Calculated properties

r2SCAN run on hafnon (HfSiO₄), manganese substituting for hafnium (Mn_Hf), total magnetic moment 3 μB for q = 0 and 4 μB for q = -1 finished: offset ΔQ of the potential energy curve minima for charge states 0 and -1 = 2.52 amu^½ Å, maximum atomic displacement between charge states 0 and -1 = 0.24 Å
DD-r2SCAN run on 3C-SiC (F-43m), nitrogen in an interstitial position (Nᵢ), total magnetic moment 1 μB for q = 0 and 0 μB for q = -1 finished: offset ΔQ of the potential energy curve minima for charge states 0 and -1 = 3.13 amu^½ Å, maximum atomic displacement between charge states 0 and -1 = 0.42 Å
r2SCAN run on HfZrO₄ (Pc), zinc substituting for hafnium (Zn_Hf), total magnetic moment 1 μB for q = -1 and 0 μB for q = -2 (remark: one charge is never the lowest (negative U)) finished: offset ΔQ of the potential energy curve minima for charge states -1 and -2 = 2.30 amu^½ Å, maximum atomic displacement between charge states -1 and -2 = 0.15 Å
HSE06+D3(BJ) run on interstitial H defect in the near-interface region of an amorphous HfO₂/monolayer WSe₂ stack, 0.3 Å into monolayer WSe₂ from interface 2, bonded to 1 O in charge state +1 and to 1 Se in charge state -1 (remark: one site in one model; one charge is only metastable; includes a wider rearrangement of the stack; the defect moves or rebonds away from this site; its depth differs with its charge; this method missed its lab check; includes rebonding) finished: total mass-weighted displacement, +1/-1 = 9.3 amu^½ Å
HSE06 run on In vacancy near the pseudomorphic In₀.₅Ga₀.₅As/InP(001) interface, 2.2 Å into the In₀.₅Ga₀.₅As from interface 1, site bonded to 4 As (remark: one site in one model; one charge is only metastable; a nearby site is lower; a lower state of another sort isn't counted; the defect moves or rebonds away from this site; this method missed its lab check; includes rebonding) finished: total mass-weighted displacement, +1/-3 = 22.4 amu^½ Å
r2SCAN run on alpha-quartz SiO₂, hydrogen in an interstitial position neighboring fluorine substituting for oxygen (Hᵢ–F_O), total spin moment of 0 μB in the +2 charge state and 1 μB in the +1 charge state, with a metastable structure in the +1 charge state (remark: one charge is never the lowest (negative U); the pair isn't bound at some charges) finished: offset ΔQ of the potential energy curve minima for charge states +2 and +1 = 9.01 amu^½ Å, maximum atomic displacement between charge states +2 and +1 = 0.71 Å
HISS run on monoclinic HfO₂, hydrogen in an interstitial position neighboring a missing hafnium atom (Hᵢ–v_Hf), total spin moment of 0 μB in the +1 charge state and 1 μB in the 0 charge state, with a metastable structure in the 0 charge state finished: offset ΔQ of the potential energy curve minima for charge states +1 and 0 = 5.42 amu^½ Å, maximum atomic displacement between charge states +1 and 0 = 0.79 Å
HSE06 run on sapphire (Al₂O₃), hydrogen in an interstitial position neighboring carbon substituting for oxygen (Hᵢ–C_O), total magnetic moment 1 μB for q = 0 and 0 μB for q = -1 finished: offset ΔQ of the potential energy curve minima for charge states 0 and -1 = 1.58 amu^½ Å, maximum atomic displacement between charge states 0 and -1 = 0.56 Å
HSE06 run on near-interfacial O_i defect in an a-La₂O₃/a-SiO₂ stack, site in a-La₂O₃ at 1.8 Å from interface no. 1, coordinated by 4 La in the +2 state and by 4 La in the -2 state (remark: one site in one model; a metastable level; the defect moves or rebonds away from this site; not converged with the cell's size; its depth differs with its charge; this method missed its lab check; includes rebonding) finished: total mass-weighted displacement, +2/+1 = 5.7 amu^½ Å
DD-r2SCAN run on monoclinic ZrO₂, platinum substituting for zirconium (Pt_Zr), total magnetic moment 1 μB for q = +1 and 0 μB for q = 0 finished: offset ΔQ of the potential energy curve minima for charge states +1 and 0 = 2.31 amu^½ Å, maximum atomic displacement between charge states +1 and 0 = 0.16 Å
HSE06 run on InGaZnO₄ (P2/m), missing gallium atom neighboring hafnium substituting for indium (v_Ga–Hf_In), ordered cation arrangement, at the In site with 6 O nearest neighbours, mean distance 2.19 Å, net magnetization 2 μB in charge state 0 and 1 μB in charge state -1 (remark: one charge is never the lowest (negative U)) finished: offset ΔQ of the potential energy curve minima for charge states 0 and -1 = 3.25 amu^½ Å, maximum atomic displacement between charge states 0 and -1 = 0.22 Å
DD-r2SCAN run on rutile TiO₂ (P4₂/mnm), platinum substituting for titanium (Pt_Ti), total magnetic moment 0 μB for q = 0 and 1 μB for q = -1 (remark: depends on the cell's size) finished: offset ΔQ of the potential energy curve minima for charge states 0 and -1 = 1.78 amu^½ Å, maximum atomic displacement between charge states 0 and -1 = 0.09 Å
HISS run on β-Ga₂O₃, missing gallium atom neighboring hafnium substituting for gallium (v_Ga–Hf_Ga), at Ga sites with 4 O neighbors (average 1.84 Å) and 4 O neighbors (average 1.84 Å), spin moment 2 μB in the +2 charge state and 1 μB in the +1 charge state (remark: one charge is never the lowest (negative U); the pair isn't bound at some charges) finished: offset ΔQ of the potential energy curve minima for charge states +2 and +1 = 6.84 amu^½ Å, maximum atomic displacement between charge states +2 and +1 = 0.67 Å
r2SCAN run on B1 MgO, rhenium substituting for magnesium (Re_Mg), total magnetic moment 3 μB for q = +2 and 2 μB for q = +1 finished: offset ΔQ of the potential energy curve minima for charge states +2 and +1 = 1.05 amu^½ Å, maximum atomic displacement between charge states +2 and +1 = 0.10 Å
HSE06 run on α-BeO, hydrogen in an interstitial position (Hᵢ), total spin moment of 0 μB in the +1 charge state and 1 μB in the 0 charge state, with a metastable structure in the +1 charge state (remark: one charge is never the lowest (negative U)) finished: offset ΔQ of the potential energy curve minima for charge states +1 and 0 = 1.63 amu^½ Å, maximum atomic displacement between charge states +1 and 0 = 0.87 Å
HISS run on cubic diamond (C), substitutional oxygen atom neighboring a substitutional beryllium atom (O_C–Be_C), total magnetic moment 1 μB for q = +1 and 0 μB for q = 0 finished: offset ΔQ of the potential energy curve minima for charge states +1 and 0 = 0.51 amu^½ Å, maximum atomic displacement between charge states +1 and 0 = 0.11 Å
r2SCAN run on alpha-Ge, oxygen in an interstitial position neighboring the vacancy (Oᵢ–v_Ge), total magnetic moment 1 μB for q = -1 and 0 μB for q = -2 finished: offset ΔQ of the potential energy curve minima for charge states -1 and -2 = 2.66 amu^½ Å, maximum atomic displacement between charge states -1 and -2 = 0.22 Å
HISS run on bixbyite Y₂O₃, fluorine substituting for oxygen (F_O), total spin moment of 1 μB in the 0 charge state and 0 μB in the -1 charge state, with a metastable structure in the 0 charge state (remark: it has rearranged away from the named sites) finished: offset ΔQ of the potential energy curve minima for charge states 0 and -1 = 1.98 amu^½ Å, maximum atomic displacement between charge states 0 and -1 = 0.17 Å
r2SCAN run on diamond cubic Si (Fd-3m), lithium in an interstitial position neighboring a substitutional platinum atom (Liᵢ–Pt_Si), total magnetic moment 0 μB for q = +1 and 1 μB for q = 0 (remark: the spin is unsure) finished: offset ΔQ of the potential energy curve minima for charge states +1 and 0 = 1.36 amu^½ Å, maximum atomic displacement between charge states +1 and 0 = 0.08 Å
HISS run on argutite (GeO₂), iridium substituting for germanium (Ir_Ge), total magnetic moment 1 μB for q = 0 and 0 μB for q = -1 finished: offset ΔQ of the potential energy curve minima for charge states 0 and -1 = 0.82 amu^½ Å, maximum atomic displacement between charge states 0 and -1 = 0.06 Å
HISS run on β-Si₃N₄, phosphorus substituting for silicon neighboring germanium substituting for silicon (P_Si–Ge_Si), total spin moment of 1 μB in the 0 charge state and 0 μB in the -1 charge state, with a metastable structure in the -1 charge state (remark: one charge is never the lowest (negative U)) finished: offset ΔQ of the potential energy curve minima for charge states 0 and -1 = 2.85 amu^½ Å, maximum atomic displacement between charge states 0 and -1 = 0.45 Å
HSE06 run on wurtzite GaN (P63mc), S on N's site next to a vacancy of Ga, net spin 3 μB at charge +1 and 2 μB at charge 0, in a metastable form at charge 0 (remark: the spin is unsure) finished: offset ΔQ of the potential energy curve minima for charge states +1 and 0 = 1.74 amu^½ Å, maximum atomic displacement between charge states +1 and 0 = 0.11 Å
HISS run on zinc-blende SiGe, copper substituting for silicon (Cu_Si), alloy with ordered site occupancy, spin-only moment 1 μ_B at charge state 0, 0 μ_B at charge state -1 (remark: the spin is unsure) finished: offset ΔQ of the potential energy curve minima for charge states 0 and -1 = 3.71 amu^½ Å, maximum atomic displacement between charge states 0 and -1 = 0.17 Å
HISS run on ZnO, Tc dopant on a Zn site, total magnetic moment 2 μB for q = +3 and 1 μB for q = +2 (remark: the spin is unsure) finished: offset ΔQ of the potential energy curve minima for charge states +3 and +2 = 2.06 amu^½ Å, maximum atomic displacement between charge states +3 and +2 = 0.09 Å
HSE06 run on interstitial In near the a-SiO₂/a-InGaZnO₄ interface in structure model 2, site in a-SiO₂ at 3.7 Å from interface no. 2, coordinated by 4 O in the +3 state and by 1 O in the +1 state (remark: one site in one model; includes a wider rearrangement of the stack; not converged with the cell's size; an unsure charge correction; this method missed its lab check; includes rebonding) finished: total mass-weighted displacement, +3/+1 = 29.3 amu^½ Å
DD-r2SCAN run on wurtzite AlN, missing nitrogen atom neighboring germanium substituting for aluminum (v_N–Ge_Al), total spin moment of 1 μB in the -1 charge state and 0 μB in the -2 charge state, with a metastable structure in the -1 charge state (remark: one charge is never the lowest (negative U)) finished: offset ΔQ of the potential energy curve minima for charge states -1 and -2 = 3.11 amu^½ Å, maximum atomic displacement between charge states -1 and -2 = 0.29 Å
HSE06 run on Zr_Al near the a-ZrO₂/a-Al₂O₃ interface, layer: amorphous Al₂O₃, distance from interface 1: 0.8 Å, bonded atoms: 5 O (remark: one site in one model; the glass itself may hold the carrier; includes a wider rearrangement of the stack; not converged with the cell's size; this method missed its lab check; includes rebonding) finished: total mass-weighted displacement, 0/-1 = 11.6 amu^½ Å
DD-r2SCAN run on tetragonal rutile SnO₂, carbon substituting for oxygen (C_O), total spin moment of 1 μB in the +5 charge state and 0 μB in the +4 charge state, with a metastable structure in the +4 charge state (remark: it has rearranged away from the named sites; one charge is never the lowest (negative U); the same atoms are lower as another defect; an unsure charge correction) finished: offset ΔQ of the potential energy curve minima for charge states +5 and +4 = 4.43 amu^½ Å, maximum atomic displacement between charge states +5 and +4 = 0.28 Å
HSE06 run on tetragonal SrTiO3 (I4/mcm), vacancy of Sr, net spin 1 μB at charge -1 and 0 μB at charge -2 (remark: one charge is never the lowest (negative U); depends on the cell's size; may include a distortion of the host itself) finished: offset ΔQ of the potential energy curve minima for charge states -1 and -2 = 5.20 amu^½ Å, maximum atomic displacement between charge states -1 and -2 = 0.26 Å
HSE06 run on zinc-blende GaAs, hydrogen in an interstitial position neighboring sulfur substituting for arsenic (Hᵢ–S_As), total spin moment of 0 μB in the +2 charge state and 1 μB in the +1 charge state, with a metastable structure in the +1 charge state (remark: one charge is never the lowest (negative U); the pair isn't bound at some charges) finished: offset ΔQ of the potential energy curve minima for charge states +2 and +1 = 3.04 amu^½ Å, maximum atomic displacement between charge states +2 and +1 = 0.23 Å